First-principles data

crystal & space group & method & colour CIELAB (L*) & colour CIELAB (a*) & colour CIELAB (b*) & colour CIELAB (C*) \\
\hline
Tl$_4$TeSe$_2$ & Cmcm & r2SCAN+rVV10 & 64 & 2 & -3 & 3 \\
Ni$_4$Cu$_2$Zn$_3$ & C2/m & DFT (r2SCAN) & 79 & 2 & 4 & 5 \\
Mn3Fe & Pmmm & DFT (r2SCAN) & 78 & 1 & 1 & 2 \\
La2Rh4PdSn3 & P-4m2 & DFT (r2SCAN) & 75 & 5 & 1 & 5 \\
Y$_4$Ag$_2$AuGa & R$\bar{3}$m & DFT (r2SCAN) & 71 & -1 & 2 & 2 \\
Ni$_6$SiB$_2$ & Immm & DFT (r2SCAN) & 80 & 0.00 & 5 & 5 \\
CaIr$_4$Si$_3$ & P4/mmm & DFT (r2SCAN) & 73 & 2 & -7 & 7 \\
PdSnBi & F$\bar{4}$3m & r2SCAN+rVV10 & 84 & -4 & 2 & 4 \\